Crystal; Space group; Theory; Nearest-neighbour O–H distance [Å]; Nearest-neighbour Ir–O distance [Å]; Nearest-neighbour Sr–O distance [Å]
Sr2Ir(OH)8; P21/c; DFT (r2SCAN); 0.97; 1.99; 2.49